Simulation summary

When a sheet of kermesite (Sb2OS2) (space group P-1) (1 layer) is calculated with BLYP+D3 (remark: doubtful: it includes the strain energy of another functional's geometry), the E$_{f}$ is -0.48 eV per atom.
We ran hybrid DFT (HSE06) on neutral As on the Sb site (As$_{\mathrm{Sb}}$) (site 1 of 2) in Al$_{6}$AsP$_{3}$Sb$_{2}$ (space group Pm) (relative to the pure elements, supercell of 24 atoms) (remark: doubtful: it includes the strain energy of another functional's geometry) and found that its E$_{form}$ is -0.77 eV.
When AgAs$_{3}$Ca$_{2}$Cu$_{4}$ (space group C222) is calculated with DFT (LDA), the electronic density of states near the Fermi level (within about 0.4 eV) is 0.304 states/eV per atom.
When Ta on the Ti site (Ta$_{\mathrm{Ti}}$) in Ti$_{2}$W (space group P$\bar{3}$m1) (substituted fraction x = 1/36) is calculated with r2SCAN+SOC, the ΔE$_{sub}$ is -0.13 eV.
We ran HISS on AlBaO$_{6}$Ti$_{2}$ (space group Cm) (remark: doubtful) and found that its calculated widest DOS gap near the Fermi level E$_{F}$ is 2.944 eV.
When a neutral Si vacancy defect (Vac$_{\mathrm{Si}}$) (next to 8 Nb and 2 Si) in Nb$_{6}$Si$_{5}$ (space group C2/c) (44 atoms/cell) is calculated with BEEF-vdW, the electronic density of states near the Fermi level (within about 0.4 eV) is 0.565 states/eV per atom.
We ran DFT (r2SCAN) on the CoFe$_{4}$NiPt$_{2}$ (110) surface (space group P4mm) (slab thickness = 3.8 Å) and found that its electronic density of states near the Fermi level (within about 0.2 eV) is 0.711 states/eV per atom, its near-E$_{F}$ spin polarization is -59.37 % and its maximum local spin moment is 3.389 μB.
We ran DFT (r2SCAN) on a neutral H interstitial in Sr4CaS5 (space group I4/mmm) (30-atom cell) and found that its maximum change in position of a host atom is 0.057 Å.
We ran DFT (r2SCAN) on the (110) surface of Sc3Pd2Cu (space group P4/mmm) (6.9 Å film) and found that its surface energy per unit area is 1.35 J m-2.
When Rh on the Ru site (Rh$_{\mathrm{Ru}}$) (site 1 of 2) in Cu$_{3}$O$_{6}$Ru (space group R$\bar{3}$) (substituted fraction x = 1/4) is calculated with DFT-PBEsol (remark: doubtful), the ΔE$_{sub}$ is 0.96 eV.
We ran DFT (r2SCAN) on Ag substituting for Pd in PdCu7 (space group Fm-3m) (1 in 4) and found that its electronic density of states near the Fermi level (within about 0.4 eV) is 0.270 states/eV per atom.
When Al$_{2}$C$_{2}$Cr$_{3}$W (space group P3m1) is calculated with DFT-PBEsol (remark: without LO-TO splitting), the highest phonon wavenumber at q = 0 (without LO–TO splitting) is 707 cm-1.
We ran BLYP on a neutral Pt vacancy (13-fold site) in SrPt4B (space group P6/mmm) (36-atom cell) and found that its electronic density of states near the Fermi level (within about 0.4 eV) is 0.459 states/eV per atom.
When Cu on the Ru site (Cu$_{\mathrm{Ru}}$) in B$_{2}$NiRu$_{2}$ (space group P4/mbm) (substituted fraction x = 1/16) is calculated with hybrid DFT (HSE06), the electronic density of states near the Fermi level (within about 0.4 eV) is 0.409 states/eV per atom.
We ran mBJ on ordered Sn$_{0.125}$Ge$_{0.25}$Si$_{0.625}$ (space group P$\bar{4}$2m) and found that its calculated widest DOS gap near the Fermi level E$_{F}$ is 0.800 eV and its calculated highest occupied to lowest unoccupied eigenvalue gap is 0.800 eV.
When Sc on the Ta site (Sc$_{\mathrm{Ta}}$) in D022 Pd$_{3}$Ta (space group I4/mmm) (dopant: Sc, 11.1%) is calculated with HSE12s, the electronic density of states near the Fermi level (within about 0.4 eV) is 0.287 states/eV per atom.